vdW-DF-C09 gives BaCuZn₂ [R3m, #160] a heat of formation of -0.13 eV/atom.
HSE06 gives Ti₅Ru₃ [P4/mmm, #123] (remark: doubtful: it includes the strain energy of another functional's geometry) a heat of formation of -0.75 eV/atom.
LDA predicts that PdNi₃B₂ [Fmm2, #42] (remark: doubtful: it includes the strain energy of another functional's geometry) has a heat of formation of -0.27 eV/atom.
r2SCAN+rVV10 predicts that Ba₃La₆CoCu₂ [P-31c, #163] has a heat of formation of 0.09 eV/atom.
PBEsol predicts that VNb₃C₂N₂ [P3m1, #156] has a heat of formation of -0.75 eV/atom.
r2SCAN+D3(BJ) gives MgSbTe₂I [C2/m, #12] (remark: doubtful: it includes the strain energy of another functional's geometry) a heat of formation of -0.69 eV/atom.
HSE06 predicts that YLuTa2N4O2 [Fmm2] (remark: doubtful: it includes the strain energy of another functional's geometry) has a heat of formation of -1.98 eV/atom.
SCAN+rVV10 predicts that Mg2HgZnS4 [P3m1] has a heat of formation of -1.12 eV/atom.
PBEsol predicts that Sr₄Au₄AsPBi₂ [P3m1, #156] has a heat of formation of -0.77 eV/atom.
optPBE-vdW predicts that Sn₃Te₂Se [R32, #155] has a heat of formation of -0.22 eV/atom.
LAK predicts that HgCd₃S₃Te [R3m, #160] (remark: doubtful: it includes the strain energy of another functional's geometry) has a heat of formation of -0.64 eV/atom.
PBEsol gives BaMoBiO6 [P312] a heat of formation of -1.91 eV/atom.
PBEsol gives SnAu₂GeP₄ [I-42m, #121] a heat of formation of -0.01 eV/atom.
PBEsol gives Fe₃Ge [Pm-3n, #223] a heat of formation of -0.12 eV/atom.
SG4 gives Al₅GaPAs₂Sb₃ [Cm, #8] a heat of formation of -0.17 eV/atom.
HSE06 predicts that KIrTe₂ [P-3m1, #164] has a heat of formation of -0.71 eV/atom.
PBEsol gives LaSc₃As₄Se₄ [Pm, #6] (remark: doubtful: it includes the strain energy of another functional's geometry) a heat of formation of -1.35 eV/atom.
r2SCAN+rVV10 gives Cu₄IrNiAl₆ [P4mm, #99] a heat of formation of -0.42 eV/atom.
PET-OMAD-S (machine-learned potential) predicts that Hf₁₀PdPt [C2/m, #12] has a heat of formation of -0.27 eV/atom.
PET-OMat-S (machine-learned potential) predicts that Mn5Ru [P-62m] has a heat of formation of -0.01 eV/atom.
HSE06 gives ordered PbSe₀.₅S₁.₅ [Pmc2₁, #26] a heat of formation of -0.31 eV/atom.
PET-OMat-S (machine-learned potential) gives Ti₂Nb₂RuAl₇ [Imm2, #44] a heat of formation of -0.41 eV/atom.
PBEsol predicts that Y₄SiPTeSe [Imma, #74] (C2/m ordering, 100% unlike pairs) has a heat of formation of -1.43 eV/atom.
LDA gives Ti₅Nb₄Ir [P4/mmm, #123] (remark: doubtful: it includes the strain energy of another functional's geometry) a heat of formation of -0.16 eV/atom.
LDA gives Cs5CuAs2 [R-3m] (remark: doubtful: it includes the strain energy of another functional's geometry) a heat of formation of -0.35 eV/atom.
revTPSS predicts that SbSe2 [C2/m] (remark: doubtful: it includes the strain energy of another functional's geometry) has a heat of formation of -0.25 eV/atom.
PBEsol predicts that Ti₂CoAl₅ [C2/m, #12] has a heat of formation of -0.25 eV/atom.
SCAN predicts that MgYAu₂ [Amm2, #38] (remark: doubtful: it includes the strain energy of another functional's geometry) has a heat of formation of -0.91 eV/atom.
SevenNet-0 (machine-learned potential) gives ZnCd₅Se₃Te₃ [Pm, #6] a heat of formation of -0.54 eV/atom.
optB86b-vdW predicts that Li3CoC4 [Immm] (remark: doubtful: it includes the strain energy of another functional's geometry) has a heat of formation of 0.13 eV/atom.
MS0 gives Re₃Si₂Te₆ [P-31c, #163] (remark: doubtful: it includes the strain energy of another functional's geometry) a heat of formation of 0.41 eV/atom.
LDA gives MoCu3Te4 [P-43m] (remark: doubtful: it includes the strain energy of another functional's geometry) a heat of formation of -0.05 eV/atom.